Computed values

Task: estimate the hybrid DFT (HSE06) result for V2Hf2CN2 (#44) (on the lattice of Hf2Nb2CN2).
Answer: density of states within about 0.2 eV of the Fermi level 0.247 states/eV per atom

Task: estimate the HSEsol result for intermetallic BaCu2 (#191) (on the lattice of BaAu2).
Answer: density of states within about 0.2 eV of the Fermi level 0.315 states/eV per atom and mean Fermi velocity 5.951 10⁵ m/s

Q: What does DFT (r2SCAN) give for the hafnium palladium silver silicide HfPdAgSi2 (#119)?
A: The density of states within about 0.2 eV of the Fermi level is 0.278 states/eV per atom, the Drude plasma energy (mean over directions) is 4.393 eV, the Drude plasma energy (in the basal plane) is 4.287 eV, the Drude plasma energy (along c) is 4.596 eV, the resistivity times mean free path, ρλ (mean over directions) is 16.35 10⁻¹⁶ Ω m² and the resistivity times mean free path, ρλ (in the basal plane) is 17.35 10⁻¹⁶ Ω m².

Q: What does LDA+SOC give for cubic perovskite SrFeO3 (Pm-3m) (+3% biaxial strain in the (110) plane)?
A: The density of states within about 0.2 eV of the Fermi level is 0.251 states/eV per atom, the largest spin moment on one atom is 2.755 μB and the largest orbital moment on one atom, in size is 0.021 μB.
In the lab, unstrained SrFeO3 (cubic perovskite, Pm-3m) shows an ordered moment of 2.7 μB (for Fe, 77 K, stoichiometric, helical order).

Task: estimate the DFT-PBEsol result for intermetallic SrCaPtCu (#216).
Answer: density of states within about 0.2 eV of the Fermi level 0.525 states/eV per atom, mean Fermi velocity 5.990 10⁵ m/s, shear modulus (Hill average) 22.60 GPa, Young's modulus (Hill average) 59.42 GPa, elastic constant C11 81.36 GPa and elastic constant C12 39.48 GPa

Q: What does hybrid DFT (HSE06) give for intermetallic Ti2Ta5Hf (#139)?
A: The density of states within about 0.2 eV of the Fermi level is 1.467 states/eV per atom.

Task: estimate the rSCAN result for intermetallic V2Pd (#69).
Answer: density of states within about 0.2 eV of the Fermi level 0.984 states/eV per atom and mean Fermi velocity 3.259 10⁵ m/s

Q: What does DFT (LDA) give for intermetallic TaPt (#63)?
A: The density of states within about 0.2 eV of the Fermi level is 0.898 states/eV per atom and the mean Fermi velocity is 3.686 10⁵ m/s.